Computed values

Within r2SCAN+D4, orthorhombic CsMg2Cd2As3 [Pmmm] (remark: doubtful: it includes the strain energy of another functional's geometry) is found to have an E_f of -0.60 eV/atom.